Compound  Symmetry  Case  Theory  Result
Cr6BPb5C  Amm2  -  PBE  lattice constant a 5.541 Å; lattice constant b 12.04 Å; lattice constant c 6.938 Å
Hg4SSeTe2  P3m1  +1.6% uniaxial strain along [0001]  r2SCAN  mean transverse strain -0.482 %